Q: What does PBEsol on HSE06 geometries give for a complex of the oxygen self-interstitial and carbon at the aluminum position in α-aluminum oxide (R-3c) (charge +2, spin 1/2, about C1 symmetry, nucleus: Al with 6 O at 1.82 to 2.00 Å, 1.92 Å from the atom with the most spin) (remark: the isotropic part lacks core polarization)?
A: The isotropic component of the aluminum-27 hyperfine interaction is -14.5 MHz and the ²⁷Al dipolar hyperfine coupling b (A_∥ = a_iso + 2b) is 0.68 MHz.